Compound	Symmetry	System	Theory	Result
RhNiAs	P4/nmm	neutral Rh-on-Ni antisite, 24-atom cell	DFT-PBEsol	mean outward shift of the defect site's first shell of neighbours 0.042 Å; largest shift of a host atom 0.061 Å
Cu₂InGaO₄ (10-10) surface	P-3m1, No. 164	8.2 Å film	DFT-PBEsol	calculated smallest direct gap 0.815 eV